First-principles data

When Sc3Ti2N5 (C2/m) is calculated with r2SCAN, the minimum plasma energy over polarizations is 4.64 eV, the solar absorptance of a flat surface is 50 %, the negative of the ratio of the real to the imaginary part of the permittivity at 633 nm is 0.00, the reflectance at 633 nm is 10 %, the luminous transmittance in daylight (10 nm film) is 72 % and the polarization-dependent reflectance difference (633 nm) is 10 points.
We ran PBE on Pt2NiGe (I4/mcm, no. 140) (wavelength: 633, thickness: 10) and found that its minimum plasma energy over polarizations is 1.43 eV, its reflectance at 633 nm is 68 %, its negative of the ratio of the real to the imaginary part of the permittivity at 633 nm is 0.05, its CIELAB L* is 85, its a* (+ red, − green) is -1 and its CIE 1976 colour parameter b* is 7.
We ran r2SCAN on CaYSe2 (P4/mmm, no. 123) and found that its minimum plasma energy over polarizations is 4.46 eV, its solar absorptance of a flat surface is 52 %, its negative of the ratio of the real to the imaginary part of the permittivity at 633 nm is 0.28, its reflectance at 633 nm is 26 % and its visible light transmittance of a 10 nm thick film is 91 %.
We ran r2SCAN+rVV10 on Li3Lu2Te4 (R-3m) and found that its minimum plasma energy over polarizations is 0.65 eV, its solar absorptance of a flat surface is 72 %, its negative of the ratio of the real to the imaginary part of the permittivity at 633 nm is 0.00, its reflectance at 633 nm is 18 %, its luminous transmittance in daylight (10 nm film) is 82 % and its polarization-dependent reflectance difference (633 nm) is 10 points.
We ran r2SCAN on Rh5CdZnIn37 (P4) (wavelength: 633, thickness: 10) and found that its minimum plasma energy over polarizations is 2.39 eV, its second-largest principal plasma energy ħω_p as a fraction of the largest is 1, its reflectance at 633 nm is 71 %, its negative of the ratio of the real to the imaginary part of the permittivity at 633 nm is 0.63, its CIELAB L* is 87 and its a* (+ red, − green) is 0.00.
When Ti2O3 (C2/m, no. 12) is calculated with r2SCAN+rVV10, the minimum plasma energy over polarizations is 0.87 eV, the solar absorptance of a flat surface is 48 %, the negative of the ratio of the real to the imaginary part of the permittivity at 633 nm is 0.22, the reflectance at 633 nm is 47 %, the polarization-dependent reflectance difference (633 nm) is 31 points and the luminous transmittance in daylight (10 nm film) is 53 %.
We ran r2SCAN+rVV10 on Na2Ag2I (R-3m, no. 166) and found that its minimum plasma energy over polarizations is 0.58 eV, its solar absorptance of a flat surface is 48 %, its negative of the ratio of the real to the imaginary part of the permittivity at 1550 nm is 0.42, its reflectance at 1550 nm is 52 % and its polarization-dependent reflectance difference (1550 nm) is 49 points.
We ran PBEsol on CaNiGe (Pnma) (wavelength: 350, thickness: 10) and found that its minimum plasma energy over polarizations is 3.10 eV, its second-largest principal plasma energy ħω_p as a fraction of the largest is 0.91, its reflectance at 350 nm is 37 %, its negative of the ratio of the real to the imaginary part of the permittivity at 350 nm is 0.00, its CIELAB L* is 73 and its a* (+ red, − green) is -3.
We ran r2SCAN on K2Pd3IrTe4 (P-4m2, no. 115) (wavelength: 633, thickness: 10) and found that its minimum plasma energy over polarizations is 2.66 eV, its second-largest principal plasma energy ħω_p as a fraction of the largest is 1, its optical transmission window width above the lowest-energy plasmon is 0.00 eV, its reflectance at 633 nm is 21 %, its negative of the ratio of the real to the imaginary part of the permittivity at 633 nm is 0.00 and its CIELAB L* is 54.
We ran r2SCAN on NaSrBiI2 (I4/mmm, no. 139) and found that its minimum plasma energy over polarizations is 0.00 eV, its solar absorptance of a flat surface is 52 %, its negative of the ratio of the real to the imaginary part of the permittivity at 1064 nm is 5.29, its reflectance at 1064 nm is 68 % and its polarization-dependent reflectance difference (1064 nm) is 74 points.
When NbMoSi4 (F222, no. 22) (wavelength: 1550, thickness: 10) is calculated with PBEsol, the minimum plasma energy over polarizations is 2.26 eV, the reflectance at 1550 nm is 43 %, the negative of the ratio of the real to the imaginary part of the permittivity at 1550 nm is 0.00, the CIELAB L* is 78, the a* (+ red, − green) is -2 and the CIE 1976 colour parameter b* is 2.
We ran r2SCAN on Ti2Cu2In (P4/mbm, no. 127) (wavelength: 300, thickness: 10) and found that its minimum plasma energy over polarizations is 1.09 eV, its second-largest principal plasma energy ħω_p as a fraction of the largest is 0.34, its reflectance at 300 nm is 37 %, its negative of the ratio of the real to the imaginary part of the permittivity at 300 nm is 0.00, its CIELAB L* is 80 and its a* (+ red, − green) is 0.00.
We ran PBEsol on Sr9In5 (P4/mmm, no. 123) (wavelength: 555, thickness: 10) and found that its minimum plasma energy over polarizations is 2.82 eV, its second-largest principal plasma energy ħω_p as a fraction of the largest is 1, its reflectance at 555 nm is 54 %, its negative of the ratio of the real to the imaginary part of the permittivity at 555 nm is 0.59, its CIELAB L* is 79 and its a* (+ red, − green) is 3.
We ran r2SCAN+rVV10 on KMo3Te3 (P63/m, no. 176) (wavelength: 633, thickness: 10) and found that its minimum plasma energy over polarizations is 0.14 eV, its optical transmission window width above the lowest-energy plasmon is 0.71 eV, its reflectance at 633 nm is 38 %, its negative of the ratio of the real to the imaginary part of the permittivity at 633 nm is 0.00, its CIELAB L* is 69 and its a* (+ red, − green) is 1.
When BaCaNb2O6 (Imm2, no. 44) is calculated with r2SCAN, the minimum plasma energy over polarizations is 4.37 eV, the solar absorptance of a flat surface is 45 %, the negative of the ratio of the real to the imaginary part of the permittivity at 633 nm is 1.11, the reflectance at 633 nm is 47 %, the luminous transmittance in daylight (10 nm film) is 93 % and the polarization-dependent reflectance difference (633 nm) is 6 points.
We ran r2SCAN on Na2Au (Cmcm, no. 63) and found that its minimum plasma energy over polarizations is 3.37 eV, its solar absorptance of a flat surface is 42 %, its luminous transmittance in daylight (200 nm film) is 0.0 % and its second-largest principal plasma energy ħω_p as a fraction of the largest is 1.
We ran PBEsol on Sr2In (I4/mmm, no. 139) (wavelength: 555, thickness: 10) and found that its minimum plasma energy over polarizations is 3.79 eV, its second-largest principal plasma energy ħω_p as a fraction of the largest is 1, its reflectance at 555 nm is 52 %, its negative of the ratio of the real to the imaginary part of the permittivity at 555 nm is 0.63, its CIELAB L* is 78 and its a* (+ red, − green) is 7.
When ScHf2Se6 (P-31m, no. 162) is calculated with r2SCAN+rVV10, the minimum plasma energy over polarizations is 2.44 eV, the solar absorptance of a flat surface is 67 %, the negative of the ratio of the real to the imaginary part of the permittivity at 633 nm is 0.00, the reflectance at 633 nm is 28 %, the luminous transmittance in daylight (200 nm film) is 5 % and the polarization-dependent reflectance difference (633 nm) is 2 points.
We ran PBEsol on SrPd2Al2 (I4/mmm) (wavelength: 633, thickness: 10) and found that its minimum plasma energy over polarizations is 5.59 eV, its second-largest principal plasma energy ħω_p as a fraction of the largest is 1, its reflectance at 633 nm is 79 %, its negative of the ratio of the real to the imaginary part of the permittivity at 633 nm is 1.96, its CIELAB L* is 87 and its a* (+ red, − green) is -4.
We ran r2SCAN+rVV10 on NaCaTa2O6 (Cmmm, no. 65) and found that its minimum plasma energy over polarizations is 3.54 eV, its solar absorptance of a flat surface is 50 %, its negative of the ratio of the real to the imaginary part of the permittivity at 633 nm is 0.00 and its reflectance at 633 nm is 25 %.
When LiBiSb2 (P4/mmm, no. 123) is calculated with r2SCAN+rVV10, the minimum plasma energy over polarizations is 6.57 eV, the solar absorptance of a flat surface is 10 % and the negative of the ratio of the real to the imaginary part of the permittivity at 300 nm is 2.69.
We ran PBE on PdSn (Pm-3m, no. 221) (wavelength: 633, thickness: 10) and found that its minimum plasma energy over polarizations is 7.11 eV, its reflectance at 633 nm is 69 %, its negative of the ratio of the real to the imaginary part of the permittivity at 633 nm is 0.98, its CIELAB L* is 81, its a* (+ red, − green) is 6 and its CIE 1976 colour parameter b* is 10.
When Mg2ZnGa2 (Fdd2, no. 43) (wavelength: 250, thickness: 10) is calculated with PBEsol, the minimum plasma energy over polarizations is 5.78 eV, the second-largest principal plasma energy ħω_p as a fraction of the largest is 0.87, the reflectance at 250 nm is 82 %, the negative of the ratio of the real to the imaginary part of the permittivity at 250 nm is 3.27, the CIELAB L* is 93 and the a* (+ red, − green) is 0.00.
We ran r2SCAN on NaLi5Sn2 (R-3m, no. 166) and found that its minimum plasma energy over polarizations is 5.00 eV, its solar absorptance of a flat surface is 39 %, its negative of the ratio of the real to the imaginary part of the permittivity at 633 nm is 0.93, its reflectance at 633 nm is 44 %, its polarization-dependent reflectance difference (633 nm) is 1 points and its second-largest principal plasma energy ħω_p as a fraction of the largest is 1.